DFT results

Within r2SCAN, CsGdRu$_{4}$Si$_{4}$(1 0 1) surface (P4/mmm, #123) is found to have a surface energy γ of 1.6 J m-2. Within r²SCAN+rVV10, the (1 0 0) facet of SbO(PO$_{4}$) (C2/c, #15) is found to have a surface energy γ of 1.3 J m-2. double perovskite Ca$_{2}$GaNbO$_{6}$(1 1 $\bar{2}$) surface was studied in r2SCAN, where its surface energy γ equals 1.3 J m-2. The (111) surface of PaRu2In (Fm-3m) was studied in r²SCAN+rVV10, where its surface energy γ equals 1.6 J m-2. The (10-10) surface of La6RuGa2 (P-62m) was studied in r2SCAN, where its surface energy γ equals 0.8 J m-2. CsPdGa$_{2}$(0001) surface (R$\bar{3}$m, #166) was studied in r²SCAN+rVV10, where its surface energy γ equals 0.4 J m-2. Within r2SCAN, Cu$_{2}$InAlSe$_{2}$S$_{2}$(0 1 0) surface (P1, #1) is found to have a surface energy γ of 0.5 J m-2. Within r2SCAN, the (-143) surface of MgSn3O7 (P-1) is found to have a surface energy γ of 1.4 J m-2. Sr$_{4}$Ti$_{3}$GeO$_{12}$(1 0 2) surface (P4/m, #83) was studied in r2SCAN, where its surface energy γ equals 1.2 J m-2. Tl$_{6}$Si$_{2}$O$_{7}$(10$\bar{1}$0) surface (P$\bar{3}$, #147) was studied in r2SCAN, where its surface energy γ equals 0.2 J m-2. Within r2SCAN, the (101) surface of VNi12CuZn2 (I4/mmm) is found to have a surface energy γ of 2.4 J m-2. CaHf$_{15}$C$_{8}$N$_{8}$(0 1 0) surface (Pm, #6) was studied in LDA, where its surface energy γ equals 1.7 J m-2. Be$_{4}$P$_{2}$BrCl(0 0 1) surface (I$\bar{4}$2m, #121) was studied in r²SCAN+rVV10 (remark: may be polar), where its surface energy γ equals 1.1 J m-2. Fe$_{6}$Ga$_{5}$(0 2 1) surface (C2/m, #12) was studied in r2SCAN, where its surface energy γ equals 1.8 J m-2. Ac$_{3}$Mg$_{3}$Ni$_{2}$Zn(11$\bar{2}$0) surface (P$\bar{6}$2m, #189) (no spin) was studied in PBEsol, where its surface energy γ equals 0.9 J m-2. Within r2SCAN, Mn$_{2}$FeN$_{3}$(0001) surface (P$\bar{3}$m1, #164) is found to have a surface energy γ of 1.5 J m-2. Within r2SCAN, BaSr$_{11}$Fe$_{8}$O$_{24}$(1 1 0) surface (C2/m, #12) is found to have a surface energy γ of 0.9 J m-2. Within r2SCAN, HfTa$_{2}$Co$_{2}$CuInSn$_{2}$(1 3 2) surface (Imm2, #44) (no spin) (remark: may be polar) is found to have a surface energy γ of 2.2 J m-2. WBAs(0 1 0) surface (Cmcm, #63) was studied in r2SCAN, where its surface energy γ equals 0.1 J m-2. Within r2SCAN, Hf$_{9}$Ta$_{7}$N$_{24}$(1 1 0) surface (Pm, #6) is found to have a surface energy γ of 1.8 J m-2. Within r2SCAN, CuAlO$_{2}$(1 1 0) surface (Pna2$_{1}$, #33) (remark: may be polar) is found to have a surface energy γ of 1.1 J m-2. The (201) surface of Ba3Fe2TiO8 (P4/mmm) was studied in r²SCAN+U, where its surface energy γ equals 1.0 J m-2. Within r2SCAN, Ir$_{2}$ZrAl(1 0 1) surface (P4/mmm, #123) is found to have a surface energy γ of 2.0 J m-2. Within r2SCAN, the (11-21) surface of Li9Co8Al19 (P-31m) (no spin) is found to have a surface energy γ of 1.4 J m-2.